Calculated properties

[detailed balance with unit sticking on rev-vdW-DF2] Al(CH3CH(CH2)CH3)F2 adsorbed on Al-terminated NiAl(100) (remark: this method missed its lab check on binding energies): base-10 logarithm of the desorption rate constant in s⁻¹ at 200 °C = -9.3, base-10 logarithm of the desorption rate constant in s⁻¹ at 300 °C = -4.6, base-10 logarithm of the desorption rate constant in s⁻¹ at 400 °C = -1.3
[detailed balance with unit sticking on r2SCAN+rVV10//rev-vdW-DF2] SiBr3I adsorbed on Si-terminated HfSi(210) (axes b < c < a) (remark: the same calculation in rev-vdW-DF2 missed its lab check on binding energies; an adsorbate has partly split; a pose with a barely broken bond is lower; some starts fell apart, so it may be short-lived): base-10 logarithm of the desorption rate constant in s⁻¹ at 200 °C = -8.2, base-10 logarithm of the desorption rate constant in s⁻¹ at 300 °C = -4.0, base-10 logarithm of the desorption rate constant in s⁻¹ at 400 °C = -1.2
[detailed balance with unit sticking on rev-vdW-DF2] Al(CH3)2Cp adsorbed on Al/Cu-terminated η2-CuAl(001) (axes b < c < a) (remark: this method missed its lab check on binding energies): base-10 logarithm of the desorption rate constant in s⁻¹ at 200 °C = 2.6, base-10 logarithm of the desorption rate constant in s⁻¹ at 300 °C = 5.4, base-10 logarithm of the desorption rate constant in s⁻¹ at 400 °C = 7.3
[detailed balance with unit sticking on rev-vdW-DF2] molecularly adsorbed H(acac) on Rh(100), Hacac: acetylacetone (enol) (remark: this method missed its lab check on binding energies): base-10 logarithm of the desorption rate constant in s⁻¹ at 200 °C = -3.0, base-10 logarithm of the desorption rate constant in s⁻¹ at 300 °C = 0.9, base-10 logarithm of the desorption rate constant in s⁻¹ at 400 °C = 3.7
[detailed balance with unit sticking on optB88-vdW//rev-vdW-DF2] CH3NC(CH3)NCH2(ads) on Ni2Al3(10-11) with Al termination (remark: the same calculation in rev-vdW-DF2 missed its lab check on binding energies): base-10 logarithm of the desorption rate constant in s⁻¹ at 200 °C = -24.0, base-10 logarithm of the desorption rate constant in s⁻¹ at 300 °C = -16.4, base-10 logarithm of the desorption rate constant in s⁻¹ at 400 °C = -11.1
[detailed balance with unit sticking on rev-vdW-DF2] CO2 on the Al/Ru-terminated (110) surface of RuAl (remark: this method missed its lab check on binding energies): base-10 logarithm of the desorption rate constant in s⁻¹ at 200 °C = 9.1, base-10 logarithm of the desorption rate constant in s⁻¹ at 300 °C = 10.2, base-10 logarithm of the desorption rate constant in s⁻¹ at 400 °C = 11.0
[detailed balance with unit sticking on optB88-vdW//rev-vdW-DF2] NO on aluminum-terminated D0₂₃-structured ZrAl3(110) (remark: the same calculation in rev-vdW-DF2 missed its lab check on binding energies; some starts fell apart, so it may be short-lived): base-10 logarithm of the desorption rate constant in s⁻¹ at 200 °C = -17.4, base-10 logarithm of the desorption rate constant in s⁻¹ at 300 °C = -11.4, base-10 logarithm of the desorption rate constant in s⁻¹ at 400 °C = -7.2
[detailed balance with unit sticking on rev-vdW-DF2] SiFI3 adsorbed on Si-terminated Mo5Si3(110) (remark: this method missed its lab check on binding energies): base-10 logarithm of the desorption rate constant in s⁻¹ at 200 °C = 9.2, base-10 logarithm of the desorption rate constant in s⁻¹ at 300 °C = 10.5, base-10 logarithm of the desorption rate constant in s⁻¹ at 400 °C = 11.4
[detailed balance with unit sticking on r2SCAN+rVV10//rev-vdW-DF2] Ni(PF3)4 on the Ni/Si-terminated (111) surface of NiSi (remark: the same calculation in rev-vdW-DF2 missed its lab check on binding energies): base-10 logarithm of the desorption rate constant in s⁻¹ at 200 °C = 10.9, base-10 logarithm of the desorption rate constant in s⁻¹ at 300 °C = 11.9, base-10 logarithm of the desorption rate constant in s⁻¹ at 400 °C = 12.5
[detailed balance with unit sticking on rev-vdW-DF2] Al(CH3CH(CH2)CH3)2(dmap) adsorbed on Al/Cu-terminated θ-CuAl2(101), dmap: 1-dimethylamino-2-propoxide (remark: this method missed its lab check on binding energies): base-10 logarithm of the desorption rate constant in s⁻¹ at 200 °C = 1.9, base-10 logarithm of the desorption rate constant in s⁻¹ at 300 °C = 4.8, base-10 logarithm of the desorption rate constant in s⁻¹ at 400 °C = 6.9